Computed values

| formula | space group | case | functional | remark | result |
|---|---|---|---|---|---|
| Nb5Si4 | P63/mcm | neutral V(Si) defect (8-fold site), 36 atoms/cell | r2SCAN meta-GGA | - | D(E) averaged from about 0.4 eV below to about 0.4 eV above EF 0.468 states/eV per atom |
| WCo5PtAl | Amm2 | - | optPBE-vdW | - | D(E) averaged from about 0.4 eV below to about 0.4 eV above EF 1.142 states/eV per atom; spin polarization around the Fermi energy -31.18 %; maximum site-projected spin moment 1.108 μ_B |
| Ni3In | P63/mmc | Cr(In) defect, 1 out of 6 | r2SCAN meta-GGA | - | D(E) averaged from about 0.4 eV below to about 0.4 eV above EF 0.910 states/eV per atom; spin polarization around the Fermi energy -27.45 %; net spin magnetic moment per cell 8.554 μ_B; maximum site-projected spin moment 2.872 μ_B |
| D019 Fe3Ga | - | Ag(Fe) defect, Ag doping level: 8.33% | r2SCAN meta-GGA | - | D(E) averaged from about 0.4 eV below to about 0.4 eV above EF 0.602 states/eV per atom; spin polarization around the Fermi energy -42.02 %; net spin magnetic moment per cell 28.39 μ_B; maximum site-projected spin moment 2.784 μ_B |
| Mo3VSe8 | Pmm2 | - | HSE06+D3(BJ) | - | D(E) averaged from about 0.4 eV below to about 0.4 eV above EF 0.193 states/eV per atom |
| TaMoCo4 | C2/m | neutral Ta-on-Co antisite (site 3 of 3), 36-atom cell | r2SCAN meta-GGA | - | D(E) averaged from about 0.4 eV below to about 0.4 eV above EF 1.091 states/eV per atom; spin polarization around the Fermi energy -15.60 %; net spin magnetic moment per cell 39.89 μ_B; maximum site-projected spin moment 1.758 μ_B |
| WMoRh2Co4 | Amm2 | Fe(Mo) defect, 1 out of 4 | DFT (PBEsol) | - | D(E) averaged from about 0.4 eV below to about 0.4 eV above EF 0.902 states/eV per atom; spin polarization around the Fermi energy 1.27 %; net spin magnetic moment per cell 11.66 μ_B; maximum site-projected spin moment 2.842 μ_B |
| Mg4In2N | I41/amd | - | HSE06 hybrid DFT | - | D(E) averaged from about 0.4 eV below to about 0.4 eV above EF 0.137 states/eV per atom |
| Sc4BiAsSe2 | P2/m | neutral V(As) defect, 32 atoms/cell | r2SCAN meta-GGA | - | D(E) averaged from about 0.4 eV below to about 0.4 eV above EF 0.504 states/eV per atom |
| SrNiAl2 | R-3m | - | DFT (PBEsol) | - | D(E) averaged from about 0.4 eV below to about 0.4 eV above EF 0.675 states/eV per atom |
| Ca2Ru3CoB4 | P-4m2 | Pd(Ru) defect (site 3 of 3), 1 out of 12 | OFR2 | - | D(E) averaged from about 0.4 eV below to about 0.4 eV above EF 0.413 states/eV per atom |
| Hf5Si3 | P-31m | Na(Hf) defect (8-fold site), 1 out of 30 | r2SCAN+SOC | - | D(E) averaged from about 0.4 eV below to about 0.4 eV above EF 0.486 states/eV per atom |
| PtCu2Al2 | P3m1 | neutral Cu-on-Al antisite (9-fold site), 30-atom cell | r2SCAN meta-GGA | - | D(E) averaged from about 0.4 eV below to about 0.4 eV above EF 0.339 states/eV per atom |
| CaPtAl | Pbcm | neutral Pt-on-Ca antisite, 24-atom cell | r2SCAN meta-GGA | - | D(E) averaged from about 0.4 eV below to about 0.4 eV above EF 0.408 states/eV per atom |
| Hf2Zr2S7Te | Pm | - | HISS | - | D(E) averaged from about 0.4 eV below to about 0.4 eV above EF 0.039 states/eV per atom |
| BaSi2 (barium disilicide) | P6/mmm | Mg(Si) defect, 1 out of 24 | r2SCAN meta-GGA | doubtful: the cells may differ in a second way, such as a distortion that only some of them made, so their differences needn't come from the stated change | D(E) averaged from about 0.4 eV below to about 0.4 eV above EF 0.445 states/eV per atom |